According to rev-vdW-DF2, B₂NAs [P3m1] (using the B₂NP cell parameters) has a theoretical E_gap of 0.00 eV. According to GGA-PBEsol, CeAuSn [P6₃mc] has a net magnetization of 0.33 μB per atom. According to GGA-PBEsol, ZnN₂O₆ [Pa-3] ((110)-plane biaxial strain: -4.5%) has a crystallographic density Dx of 3.125 g/cc, a ⟨dNN⟩ of 1.347 angstrom, a shortest N–X distance (X in the first shell) of 1.254 angstrom, a largest N–ligand distance in the first coordination shell of 1.261 angstrom and an out-of-plane strain ε⊥ for the (110) orientation of 4.864 %. At the Tersoff (force field) level, Ge₃Si₁₁ [R3m] ([0001] axis strained uniaxially by -0.5%) shows an average volume per atom of 20.5 Å3/atom. At the GGA-PBE level, Hf₃NbN₄ [Pm-3m] shows a crystallographic density Dx of 12.41 g/cc, a ⟨dNN⟩ of 2.254 angstrom, an a-axis lattice constant of 4.507 angstrom and a mean Nb-site bond distance (CN = 6) of 2.254 angstrom. At the BLYP level, Au₂PbSnO₄ [P-3m1] shows a density of electronic states g(E) within roughly 0.2 eV on either side of the Fermi level of 0.334 states/eV per atom. According to r²SCAN, Co₂AgAu [P-6m2] (uniaxially strained by +2.25% along [1-100], zero transverse strain) has a density of electronic states g(E) within roughly 0.2 eV on either side of the Fermi level of 0.650 states/eV per atom, a spin polarization around the Fermi energy of -57.08 % and a max. atomic spin moment ms of 2.058 Bohr magnetons. At the GGA-PBEsol level, ordered SrZr₀.₅Ti₀.₅O₃ [I4/m] shows an a-axis lattice constant of 5.618 angstrom, a c of 8.085 angstrom, a crystallographic density Dx of 5.340 g/cc and a ⟨dNN⟩ of 2.099 angstrom. According to DFT-LDA, a nanosheet of ordered SnS₁.₅Se₀.₅ (uniaxial Δa/a0 = +1.5%, with a the shortest lattice vector) has a CBM depth below vacuum of 5.53 eV. According to MS2, a nanosheet of GaN has an ionization potential (IP) of 5.44 eV. According to GGA-PBEsol, ordered Hf₀.₅Ti₀.₅O₂ [Pmn2₁] (under biaxial strain of -3.6% in the (010) plane, other dimensions fixed) has an average of the two in-plane principal stresses (tension taken as positive) of -4.913 GPa. At the GGA-PBEsol level, Ti₄Co₃Ni₅Sn₄ [P-43m] (using the V₄Co₃Ni₅Sn₄ cell parameters) (remark: doubtful: the average over energy may be far from the value at the Fermi level itself, and can even change the other way) shows a density of electronic states g(E) within roughly 0.4 eV on either side of the Fermi level of 0.855 states/eV per atom. At the PET-OMat-S (machine-learned potential) level, RuCoB [Fmmm] shows a formation enthalpy of -0.13 eV/atom. At the BLYP level, ordered Hg₀.₅Mg₀.₅S [P3m1] shows an average volume per atom of 26.8 Å3/atom. According to PET-OMAD-S (machine-learned potential), Hf2Zr3N5 [R-3m] (+1.2% uniaxial strain along [1-100]) has a strain energy of 1.561 meV/atom and a uniaxial stress σ (positive in tension) of 3.527 GPa. At the MACE-MPA-0 (machine-learned potential) level, Ga₃P₂Sb [P3m1] shows a Voigt–Reuss–Hill shear modulus of 32.18 GPa, a VRH Young's modulus of 82.80 GPa, an elastic stiffness c11 of 105.1 GPa, an elastic stiffness c12 of 39.67 GPa, an elastic stiffness c13 of 40.79 GPa and an elastic stiffness c33 of 131.8 GPa. According to PET-OMAD-S (machine-learned potential), rock-salt SnS [Fm-3m] has a K0 of 62 GPa. As measured, SnS (alpha) has a bulk modulus of 36.6 GPa. According to SCAN, periclase (MgO) has a theoretical E_gap of 5.69 eV. Experiment gives it a band gap of 8.0 eV (probably optical gap). At the PBE+D3(BJ) level, Ca₂H₂ClBr [P4mm] ((001)-plane biaxial strain: -3%) shows an out-of-plane strain ε⊥ for the (001) orientation of 5.844 %. At the BLYP level, Cd2SeTe [R3m] shows an average volume per atom of 35.1 Å3/atom. According to GGA-PBEsol, Sr₆CN₂S [P4/mmm] has a formation enthalpy of -0.37 eV/atom. According to GGA-PBEsol, zinc-blende GaP ((110)-plane biaxial strain: -1%) has a CBM effective mass of 0.34 m_0. Experimentally, unstrained GaP (F-43m) has an electron mass of 0.35 m_e (298 K). At the optB88-vdW level, Mg5ZnO6 [Cmmm] (at 7.5 GPa) shows an average volume per atom of 9.3 Å3/atom. At the DFT-LDA level, BaHgO₂ [R-3m] shows a mh* (harmonic average over directions) of 1.164 m_0.